DFT results

ωB97M-V/C-PCM//B3LYP-D4 gives Si-C bond oxidation of SiF₃-CH₂SiH₃ (cluster model for SiC or SiCO) by aqueous H₂O₂ (microsolvated by 3 additional H2O, c(etchant) = 1 mol/L, oxidation in multiple steps) (remark: this method missed its lab check) a G_rel of the reactant complex (RC) at 25 °C, with the infinitely separated reactants set to zero of 35.8 kJ/mol, a free energy ΔG of the reaction intermediate referenced to infinitely separated reactants (adduct, 25 °C) of 59.6 kJ/mol and a product-complex free energy at 25 °C, referenced to the free reactants of -276.2 kJ/mol. r²SCAN gives an O atom (bonded to 2 In and 1 Ga; 3.54 Å from the defect) at an O vacancy (charge +2; the missing O was bonded to 1 In and 2 Ga; nearest metals Ga at 2.1 Å, In at 2.2 Å, Ga at 2.6 Å, Ga at 2.8 Å and In at 3.6 Å) in amorphous In-Ga mixed oxide with a molar In-to-Ga ratio of 2:1 (remark: such values missed their lab check; a learned potential made the glass; includes a lasting rearrangement of the glass; the sign means little, as η is near 1) a nuclear quadrupole coupling constant C_Q of ¹⁷O of -5.08 MHz and an EFG asymmetry parameter η of 0.98. PBEsol ΔSCF on r2SCAN+rVV10 geometries predicts that a Si atom (in Cl5Si2; bonded to 3 Cl and Si) of the adsorbed product of the step O-H* + Si2Cl6 → O-Si(SiCl3)Cl2* + HCl (SiCl3 = trichlorosilyl) on hydroxylated bixbyite In2O3(111), with 3.4 bridging OH per nm² (coverage 0.56 per nm²) (remark: not checked against measurements; the product may have lower forms) has a ΔEB(Si 2p3/2) relative to Si coordinated by 3 Cl and one Si in Si₂Cl₆ gas of -2.31 eV. r²SCAN gives an O atom (bonded to 3 Ga; 2.59 Å from the defect) at an O vacancy holding one H (charge +1; as H on metal; the missing O was bonded to 3 Ga; nearest metals Ga at 1.8 Å, Ga at 2.2 Å, Ga at 2.3 Å, Ga at 3.1 Å and Ga at 3.6 Å) in amorphous Ga2O3 (remark: not checked against measurements; a learned potential made the glass; without the cell's charged background, about 0.2 eV higher per unit of positive charge; with the core hole its sign may differ) an initial-state contribution to the O 1s binding energy shift from the average over O atoms in the defect-free film of -0.12 eV and an O 1s binding energy shift in the initial-state approximation, relative to the same atom without the defect of 0.11 eV.